With HSE06 ΔSCF on r2SCAN+rVV10 geometries, we obtain for an I atom (in H2ISi; bonded to Si; accepting an H bond from O) of the adsorbed product of the step O-H* + SiH2I2 → O-SiH2I* + HI on α-Al2O3 (0001) (hydroxylated, bridging OH: 15.3 nm⁻²) (θ = 0.73 nm⁻²) (remark: not checked against measurements; the product may have lower forms) an I 3d5/2 core-level shift with respect to Si-bound I in gaseous SiH2I2 of -2.36 eV. With r2SCAN ΔSCF on r2SCAN+rVV10 geometries, we obtain for an I atom (bonded to Hf; one of 4 alike) of intact adsorbed HfI4 on dehydrated a-SiO2 (strained, exposed Si sites, 1.4 free OH nm⁻²) (θ = 0.69 nm⁻²) (remark: not checked against measurements; one small patch, and a learned potential made the glass; the surface is metastable, as it has a lower form; at best metastable, as a reacted form is lower) an I 3d5/2 core-level shift with respect to Hf-bound I in gaseous HfI4 of -1.14 eV, an I 3d5/2 CLS in the initial-state approximation, relative to I bonded to Hf in isolated HfI4 molecules of -0.37 eV and a final-state component ΔE_final of the I 3d5/2 shift from I bonded to Hf in HfI4 gas of -0.77 eV.